First-principles data

Compound & Symmetry & Case & Theory & Remark & Result \\
\hline
orthorhombic Fr₂Se₃ & Cmc2₁, #36 & (110) facet, 19.5 Å film & DFT (PBEsol) & - & surface formation energy 0.14 J m⁻² \\
In2GaSe2S & P3m1 & neutral In vacancy (next to 1 Ga and 3 S), 36-atom cell & rVV10 & - & average outward breathing displacement of the defect's nearest neighbours -0.216 Å; max. displacement of host atoms 0.615 Å \\
tetragonal Sr₂Ag₄SnGe₃ & P4̄m2, #115 & V_Ag⁰ (site 2 of 3), 30-atom cell, from the pure elements & HSE06 hybrid DFT & doubtful: it includes the strain energy of another functional's geometry & energy of formation 1.42 eV \\
Ga2Al2As3Sb & Cm & neutral Ga vacancy (site 1 of 4), 48-atom cell & HSE06 hybrid DFT & doubtful: the moment doesn't fit the electron count, so bands are partly filled on this k-mesh & calculated maximum bandgap in the neighbourhood of the Fermi energy 0.293 eV; calculated energy gap between occupied and unoccupied states 0.000 eV; cell spin magnetic moment 1.503 Bohr magnetons; largest local spin magnetic moment μ_spin 0.334 Bohr magnetons \\
ScAlN2 & P4/nmm & (110) surface, 10.8 Å film & HSEsol & - & calculated VBM–CBM gap 1.85 eV \\
orthorhombic HfCuGaAl & Pmmm, #47 & Hᵢ⁰, 32-atom cell & r2SCAN meta-GGA & - & D(E) averaged from about 0.4 eV below to about 0.4 eV above EF 0.299 states/eV per atom \\
Ba₂Pt & - & (112̄0)-oriented slab, about 9 Å thick, with Co for the outermost Pt & DFT (PBEsol) & - & calculated VBM–CBM gap 0.00 eV \\
tetragonal Cs₂HgSnTe₄ & I4̄2m, #121 & - & DFT-LDA & - & electron band mass 0.34 m0 \\